Crystal, Symmetry, Method, Average distance from the Tl site to its 4 nearest neighbors [Å]
Li₂Tl₂SiS₆, "Cc, monoclinic", hybrid DFT (HSE06), 2.548
Tl4AsP3S8Se8, C2, DFT (r2SCAN), 2.650